First-principles data

When Fe3Al2B2 (P2/m) is calculated with DFT (r2SCAN), the calculated band gap is 0.00 eV.